With HISS, we obtain for the (101) AuPd5Mg4 surface (P4/mmm, No. 123) (12.6 Å thick film) a computed bandgap energy of 0.00 eV.
Calculations on a Mg_Cr center in CrIn2ScO6 (R3, No. 146) (1/4 substitution) with r2SCAN+rVV10 yield a computed widest gap in the density of states around EF of 2.036 eV and a computed energy of the lowest unoccupied state relative to the highest occupied state of 0.000 eV.
With DD-r2SCANH, we obtain for an O_N center (6-fold site) in NbCa3N3 (Cmcm, No. 63) (1/12 substitution) (remark: doubtful: the k-mesh, or the interpolation on it, may be too coarse) a computed widest gap in the density of states around EF of 0.563 eV.
Calculations on a Hf_Co center in cubic Laves phase Co2Nb (1/16 substitution) with vdW-DF-C09 (remark: doubtful: it includes the strain energy of another functional's geometry) yield a ΔE_sub of 0.89 eV.
With PBEsol, we obtain for Nb substituting for Ta in a sheet of TaTe2 (1 in 12) a workfunction of 4.94 eV.
Calculations on a (110) film of ScHf3Pt2 (about 8 Å thick (on the ordered crystal's own axes), with Ti for the outermost Sc) with r²SCAN yield a density of states within about 0.2 eV of the Fermi energy of 0.753 states/eV per atom, an electron spin polarization in an energy window around EF of 5.42 % and a largest single-site spin moment (m_max) of 0.935 μB.
With r²SCAN, we obtain for the (110) Ba2Se3 surface (I4_1md, No. 109) (6.4 Å thick film) a specific surface energy of 0.47 J/m².
Calculations on SnSrBaO4 (Cmcm, No. 63) with rigid-ion Morse (force field) yield a transverse wave speed cT in a polycrystalline solid of 2.911 km s⁻¹ and a Debye characteristic temperature from elastic data of 385.8 K.